First-principles data

1. baddeleyite-type HfO2, Ti interstitial, charge -1, spin 1/2, about C1 symmetry, nucleus: O with 1 Ti at 2.15 Å and 4 Hf at 2.15 to 2.27 Å, 2.15 Å from the atom with the most spin: HSE06 isotropic ¹⁷O hyperfine constant A_iso -9.33 MHz, ¹⁷O axial hyperfine parameter b with A∥ = a + 2b -0.57 MHz, ¹⁷O quadrupolar coupling constant C_Q 1.57 MHz, nuclear quadrupole coupling asymmetry η 0.51, Voronoi spin population of the atom 0.003 electrons, local s-channel spin population (PAW-sphere projection) 0.001 electrons
2. Ni in place of one Al atom 2.4 Å below the Al(111) surface: rev-vdW-DF2 signed vertical distance of Ni above the clean slab's top atoms -2.47 angstrom, Ni off-centering distance 0.08 angstrom, shortest Ni–Al distance 2.69 angstrom, partial charge on Ni from Bader analysis -0.96 e, maximum host-atom displacement 0.10 angstrom
3. gas-phase reaction Se(NMe2) → Se + NMe2: a collision-limit estimate on ωB97M-V//PBE0-D3(BJ) (remark: not checked against measurements) log10 of the upper limit to the high-pressure-limit rate constant (s⁻¹) at 200 °C -9.7, log10 of the upper limit to the high-pressure-limit rate constant (s⁻¹) at 300 °C -5.1, log10 of the upper limit to the high-pressure-limit rate constant (s⁻¹) at 400 °C -1.9
4. the reaction CH3CH(CH3)OH* → CH3CH(CH3)O* + H* on Mo(110): r2SCAN+rVV10//rev-vdW-DF2 (remark: not checked against measurements) ΔE_rxn (species adsorbed separately) -1.70 eV
5. CH3NHCHCH2 adsorbed on Ni(111): optB88-vdW//rev-vdW-DF2 (remark: the same calculation in rev-vdW-DF2 missed its lab check on binding energies) ΔG_ads (harmonic approximation, 200 °C, 10 Pa) -0.15 eV, ΔG_ads (harmonic approximation, 300 °C, 10 Pa) 0.13 eV, ΔG_ads (harmonic approximation, 400 °C, 10 Pa) 0.41 eV
6. surface reaction CHCH(O)CHC_ads → CCHCH(C)O_ads + H_ads on single-crystal Ir(111): optB88-vdW//rev-vdW-DF2 (remark: the same calculation in rev-vdW-DF2 missed its lab check) energy barrier for the surface reaction from the adsorbed initial state 0.70 eV
7. bond-breaking step that turns adsorbed AlClI2 into adsorbed AlI2 plus chlorine adatom on Al/Co-terminated CoAl(110): rev-vdW-DF2 (remark: this method missed its lab check) TS energy vs. gas-phase reactant -2.49 eV
8. rutile TiO2, (100) film at +0.5% biaxial strain, space group Pnnm: DD-PBE0 on r2SCAN+rVV10 geometries (remark: not checked against measurements) computed E_gap 3.0 eV
9. gaseous CuF, name: copper monofluoride: binary-encounter-Bethe (BEB) theory on Hartree-Fock orbitals with an ωB97M-V threshold (remark: not checked against measurements; its ionization threshold is unsure; Hartree-Fock's electronic state may differ from DFT's) k_iz (Maxwellian, T_e = 2 eV) 4.8e-17 m³/s, k_iz (Maxwellian, T_e = 3 eV) 4.8e-16 m³/s, k_iz (Maxwellian, T_e = 5 eV) 3.7e-15 m³/s, k_iz (Maxwellian, T_e = 10 eV) 2.2e-14 m³/s
10. [Zn(C6H4O2)2(H2O)]²⁻(aq), trigonal bipyramidal, singlet, ligand bound by 4 phenolic O; ligand, in any protonation state: catecholate: B3LYP-D4/C-PCM with 12 explicit outer waters mean bond length from Zn to the ligand's phenolic O 2.055 Å, mean Zn–O(water) bond distance 2.131 angstrom, total number of HBs donated to the outer solvating waters 2, total number of HBs accepted from the outer solvating waters 8
11. In-Ga-O in the amorphous phase (In:Ga at. ratio 1:5), 13 non-hydroxyl O atoms (those within 4 Å of the defect) at interstitial H (charge +1; as a hydroxyl; nearest metals In at 2.4 Å, Ga at 2.5 Å, In at 2.6 Å, Ga at 3.0 Å and Ga at 3.4 Å): r2SCAN (remark: not checked against measurements; a learned potential made the glass; without the cell's charged background, about 0.2 eV higher per unit of positive charge) mean O 1s binding energy shift in the initial-state approximation, relative to the same atoms without the defect 0.10 eV
12. clean W(110) surface, surface W atom (bonded to 10 W, and to Br of the adsorbate; level with the adsorbate-free surface's top heavy atom; one of 4 alike) beside reacted HfBr4 (split into Br2Hf (on W) and 2 × Br (on W)), adsorbed at an areal density of 0.88/nm²: PBEsol ΔSCF on r2SCAN+rVV10 geometries (remark: its lab check passed, but had no case like this; other products may be lower) W 4f7/2 binding energy (referenced to the Fermi level, calibrated to one measured line) 31.22 eV, tungsten 4f7/2 core-electron binding energy shift (ΔCEBE) from the same level in the substrate -0.17 eV
13. unimolecular decomposition of WCl2(g) to WCl(g) and Cl(g): ωB97M-V//ωB97X-D3(BJ) (remark: not checked against measurements; a ground state's spin is unsure) BDE(0 K) 4.56 eV
14. amorphous Al2O3 with 7.2 OH per nm², tricarbonyl(trimethylenemethane)ruthenium adsorbed on a full inhibitor layer of butylphosphonic acid (bound by BuPO3H2 + OH* → PC4H10O3* + H2O; 5.4 per nm²), less one molecule per cell,, 1.11 nm² cell, gas at 10 Pa: transition-state theory on rev-vdW-DF2//r2SCAN+rVV10 (remark: not checked against measurements; one patch of a glass that a learned potential made; the reference layer relaxed to a lower form; the slab has a lower form; with estimated vibrations) log10 of the equilibrium site occupancy (fraction of sites) by the intact molecule at 250 °C, neglecting reactions -9.3
15. aqueous conversion of [Sn(H3SiO4)(H2O)4]⁺ (roughly square pyramidal, singlet, ligand bound by 1 O, protonated at O ×3) to [Sn(H3SiO4)(H2O)2]⁺ (trigonal pyramidal, singlet, ligand bound by 1 O, protonated at O ×3), balanced by liquid water; ligand, in any protonation state: silicate: LC-ωPBE-D3(BJ)/SMD//B3LYP-D4 with no outer waters (remark: not checked against measurements) ΔG⦵ at 25 °C -15.3 kJ/mol
16. hydrogenated amorphous silicon carbide (SiC:H) with 42% H (modelled as Si40C44H60), one N2 molecule, at one cell's bottleneck, in a ring of 9 Si and 9 C atoms, centred 1.51 Å from the nearest atom of the undisturbed glass, closest contact N to H 1.86 Å, at the transition state: r2SCAN+rVV10 (remark: the glass is a bond-switching model; the top is approximate, as no saddle converged) Bader charge q_mol of the molecule -0.11 e, molecular bond length 1.116 angstrom, maximum atomic displacement of the glass 1.18 angstrom, glass deformation energy E_def 1.15 eV